Calculated properties

O vacancy with added H near the amorphous HfO2/amorphous In3GaZn2O8 interface (depth in a-HfO2 = 0.0 Å, relative to interface 2) was studied in TASK (remark: one site in one model; shallow levels aren't counted; the passivant doesn't stay bonded at the defect; includes a wider rearrangement of the stack), where its preferred charge state for a Fermi level at the valence band top of amorphous In3GaZn2O8 equals 3 e and its charge state of lowest formation energy at the conduction band minimum of amorphous In3GaZn2O8 equals 1 e.